When HfRe2S3Se2Te (space group Cm, No. 8) ((001) plane strained biaxially by -2.4%) is calculated with rev-vdW-DF2, the hole effective mass (harmonic mean over directions) is 1.462 m0, the energy difference ΔE with respect to the unstrained lattice is 14.85 meV atom⁻¹ and the direction-averaged in-plane stress σip (positive for tension) is -4.947 GPa.
When In4AlP5 (space group I-4m2, No. 119) is calculated with r2SCAN meta-GGA, the hole effective mass (harmonic mean over directions) is 0.222 m0.
When C2H6Hg (space group P21/c, No. 14) (at 1 gigapascals) is calculated with PBEsol+D3(BJ), the hole effective mass (harmonic mean over directions) is 1.467 m0.
When Mg2HgZn2Se5 (space group R3m, No. 160) is calculated with GGA-PBEsol, the hole effective mass (harmonic mean over directions) is 0.240 m0.
When In2PbMgCl6 (space group R-3, No. 148) is calculated with r2SCAN meta-GGA, the hole effective mass (harmonic mean over directions) is 1.941 m0.
When monoclinic ferric niobate (space group P2/c, No. 13) ((001) plane strained biaxially by +1%) is calculated with GGA-PBEsol (remark: doubtful: the gap is so narrow that the bands may be inverted), the hole effective mass (harmonic mean over directions) is 1.070 m0.
When indium pyrosilicate (space group P21/m, No. 11) (keeping the Y2Si2O7 lattice) is calculated with GGA-PBEsol (remark: doubtful), the hole effective mass (harmonic mean over directions) is 3.817 m0.
When BaFe2As4O14 (space group C2/c, No. 15) is calculated with GGA-PBEsol (remark: not the ground state; doubtful), the hole effective mass (harmonic mean over directions) is 3.902 m0.
We ran HLE17 on SrMn2O8 (space group P-3m1, No. 164) (remark: doubtful) and found that its hole effective mass (harmonic mean over directions) is 3.717 m0.
We ran GFN1-xTB (tight binding) on Mo2W2S7Te (space group P3m1) (remark: doubtful: it relaxed to a cell whose proportions differ from the given one's by over 8%) and found that its hole effective mass (harmonic mean over directions) is 0.884 m0, its polycrystalline shear modulus in the Voigt-Reuss-Hill approximation is 36.10 GPa, its Young's modulus E in the Hill approximation is 91.00 GPa, its elastic stiffness constant C11 is 189.5 GPa and its elastic stiffness constant C12 is 29.03 GPa.
When Ba2Ga2O5 (space group Ima2, No. 46) (keeping the Ba2In2O5 lattice) is calculated with GGA-PBEsol (remark: doubtful), the hole effective mass (harmonic mean over directions) is 2.311 m0.
We ran r2SCAN meta-GGA on moganite (silicon(IV) oxide) ((010) plane strained biaxially by +1.6%) (remark: doubtful) and found that its hole effective mass (harmonic mean over directions) is 3.480 m0.
We ran PBEsol+D3(BJ) on C4H8N2O2Se (space group P-1) (+0.5% biaxial strain in the (010) plane) and found that its hole effective mass (harmonic mean over directions) is 4.243 m0.
When BeMg3S4 (space group P-43m, No. 215) is calculated with AK13 (remark: doubtful), the hole effective mass (harmonic mean over directions) is 1.088 m0.
When PbSnS2 (space group P-1, No. 2) is calculated with rev-vdW-DF2, the hole effective mass (harmonic mean over directions) is 0.211 m0.
We ran GGA-PBEsol on KScSe2 (space group P3m1) (remark: doubtful) and found that its hole effective mass (harmonic mean over directions) is 0.431 m0.